Simulation summary

[r2SCAN] C2GeHf4In [P-6m2]: states at Fermi level with spin-orbit coupling = 0.35 per eV per atom
[r2SCAN] HfNi2Sc3 [Pmc21]: states at Fermi level with spin-orbit coupling = 0.89 per eV per atom, cohesive energy with spin-orbit coupling = 4.86 eV/atom
[r2SCAN] Ba3MgO9Sn2 [P-3m1]: states at Fermi level with spin-orbit coupling = 0.47 per eV per atom
[r2SCAN] GaNi5Pt2Si2 [P4/mbm]: states at Fermi level with spin-orbit coupling = 0.42 per eV per atom
[r2SCAN] Au2Si [Pna21]: states at Fermi level with spin-orbit coupling = 0.25 per eV per atom
[r2SCAN] Au4In5La [C2/m]: states at Fermi level with spin-orbit coupling = 0.45 per eV per atom
[r2SCAN] WFe2 [P63/mmc]: states at Fermi level with spin-orbit coupling = 0.68 per eV per atom, cohesive energy with spin-orbit coupling = 5.46 eV/atom
[r²SCAN+rVV10] BaBi2Sc2 [I4/mmm]: states at Fermi level with spin-orbit coupling = 0.50 per eV per atom
[r2SCAN] Na4S8Sc3U [R-3m]: states at Fermi level with spin-orbit coupling = 0.10 per eV per atom
[r²SCAN+rVV10] LaPtSb [P63mc]: states at Fermi level with spin-orbit coupling = 0.20 per eV per atom
[r2SCAN] HfTaZr14 [Amm2]: states at Fermi level with spin-orbit coupling = 1.10 per eV per atom, cohesive energy with spin-orbit coupling = 5.65 eV/atom
[r²SCAN+rVV10] NaSe6U2 [Immm]: states at Fermi level with spin-orbit coupling = 0.20 per eV per atom